r2SCAN+rVV10 predicts that La2SnSe (space group Cmcm) has a Sn 5p electron count per atom (filled states) of 2.7, an occupied Sn 5p band center relative to the Fermi level of -2.11 eV, a Se 4p electron count per atom (filled states) of 4.5 and an occupied Se 4p band center relative to the Fermi level of -4.34 eV. r²SCAN predicts that LaNi4Zn (space group F-43m) has a La 5d electron count per atom (filled states) of 3.0, an occupied La 5d band center relative to the Fermi level of -2.78 eV, a La 4f electron count per atom (filled states) of 0.3, an occupied La 4f band center relative to the Fermi level of -1.69 eV, a Ni 3d electron count per atom (filled states) of 8.9 and an occupied Ni 3d band center relative to the Fermi level of -1.65 eV. r²SCAN gives DyFe6Ga6 (space group Immm) a Ga 4p electron count per atom (filled states) of 2.3 and an occupied Ga 4p band center relative to the Fermi level of -3.50 eV. r²SCAN gives LaNi2Si3 (space group I4/mmm) a La 5d electron count per atom (filled states) of 2.4, an occupied La 5d band center relative to the Fermi level of -2.89 eV, a La 4f electron count per atom (filled states) of 0.2, an occupied La 4f band center relative to the Fermi level of -2.02 eV, a Ni 3d electron count per atom (filled states) of 8.9 and an occupied Ni 3d band center relative to the Fermi level of -2.26 eV. r²SCAN gives rhombohedral TlZn4Sb3O12 (space group No. 146) a Sb 5s electron count per atom (filled states) of 0.7, a centroid of the occupied Sb 5s PDOS (E_VBM = 0) of -8.65 eV, a Sb 5p electron count per atom (filled states) of 1.1, a centroid of the occupied Sb 5p PDOS (E_VBM = 0) of -5.21 eV, an O 2p electron count per atom (filled states) of 5.1 and a centroid of the occupied O 2p PDOS (E_VBM = 0) of -3.08 eV. r2SCAN+rVV10 predicts that La8Si3Sb3 (space group C2) has a Sb 5s electron count per atom (filled states) of 1.5, an occupied Sb 5s band center relative to the Fermi level of -9.28 eV, a Sb 5p electron count per atom (filled states) of 3.6 and an occupied Sb 5p band center relative to the Fermi level of -2.55 eV. r²SCAN gives rhombohedral La-Ni-Sn compound La3Ni8Sn (space group No. 160) a La 5d electron count per atom (filled states) of 2.7, an occupied La 5d band center relative to the Fermi level of -2.90 eV, a La 4f electron count per atom (filled states) of 0.3, an occupied La 4f band center relative to the Fermi level of -1.85 eV, a Ni 3d electron count per atom (filled states) of 8.8 and an occupied Ni 3d band center relative to the Fermi level of -1.84 eV. r²SCAN predicts that tetragonal Ta-Nb-V compound TaNb2V (space group No. 123) has a Ta 5d electron count per atom (filled states) of 4.0, an occupied Ta 5d band center relative to the Fermi level of -1.73 eV, a Nb 4d electron count per atom (filled states) of 4.3, an occupied Nb 4d band center relative to the Fermi level of -1.84 eV, a V 3d electron count per atom (filled states) of 3.8 and an occupied V 3d band center relative to the Fermi level of -1.53 eV. r²SCAN predicts that monoclinic Ba3BiRuIrO9 (space group No. 9) has a Ba 5p electron count per atom (filled states) of 5.9, a centroid of the occupied Ba 5p PDOS (E_VBM = 0) of -12.21 eV, a Bi 6s electron count per atom (filled states) of 1.7, a centroid of the occupied Bi 6s PDOS (E_VBM = 0) of -8.58 eV, a Bi 6p electron count per atom (filled states) of 1.2 and a centroid of the occupied Bi 6p PDOS (E_VBM = 0) of -5.35 eV. r2SCAN+U predicts that triclinic copper cadmium vanadium oxide CuCd2V2O8 (space group No. 2) has an O 2p electron count per atom (filled states) of 5.0 and a centroid of the occupied O 2p PDOS (E_VBM = 0) of -2.50 eV. r2SCAN+rVV10 predicts that rhombohedral rubidium copper phosphide Rb5CuP2 (space group No. 166) has a Rb 4p electron count per atom (filled states) of 6.0, a centroid of the occupied Rb 4p PDOS (E_VBM = 0) of -12.63 eV, a Cu 3d electron count per atom (filled states) of 9.8, a centroid of the occupied Cu 3d PDOS (E_VBM = 0) of -2.17 eV, a P 3p electron count per atom (filled states) of 4.7 and a centroid of the occupied P 3p PDOS (E_VBM = 0) of -1.15 eV. r²SCAN predicts that Heusler MgPd2Sb has a Pd 4d electron count per atom (filled states) of 9.5, an occupied Pd 4d band center relative to the Fermi level of -3.34 eV, a Sb 5s electron count per atom (filled states) of 1.6, an occupied Sb 5s band center relative to the Fermi level of -10.14 eV, a Sb 5p electron count per atom (filled states) of 3.8 and an occupied Sb 5p band center relative to the Fermi level of -4.22 eV. r2SCAN+rVV10 gives orthorhombic barium lanthanum sulfide BaLa2S4 (space group No. 63) a Ba 5p electron count per atom (filled states) of 6.0, a centroid of the occupied Ba 5p PDOS (E_VBM = 0) of -11.66 eV, a La 5d electron count per atom (filled states) of 1.7, a La 4f electron count per atom (filled states) of 0.2, a centroid of the occupied La 4f PDOS (E_VBM = 0) of -0.81 eV and a S 3p electron count per atom (filled states) of 4.9. r²SCAN gives tetragonal Li-In compound Li2In5 (space group No. 127) an In 5s electron count per atom (filled states) of 1.2, an occupied In 5s band center relative to the Fermi level of -5.24 eV, an In 5p electron count per atom (filled states) of 2.1 and an occupied In 5p band center relative to the Fermi level of -2.91 eV. r²SCAN predicts that orthorhombic Co2Si (dicobalt silicide) (space group No. 57) has a Co 3d electron count per atom (filled states) of 7.9, an occupied Co 3d band center relative to the Fermi level of -2.61 eV, a Si 3p electron count per atom (filled states) of 3.1 and an occupied Si 3p band center relative to the Fermi level of -5.06 eV. r²SCAN gives orthorhombic Sc3RhGaAl2Sn2 (space group No. 38) a Sc 3d electron count per atom (filled states) of 1.9, an occupied Sc 3d band center relative to the Fermi level of -2.15 eV, a Rh 4d electron count per atom (filled states) of 8.4, an occupied Rh 4d band center relative to the Fermi level of -3.18 eV, a Ga 4s electron count per atom (filled states) of 1.1 and an occupied Ga 4s band center relative to the Fermi level of -7.26 eV.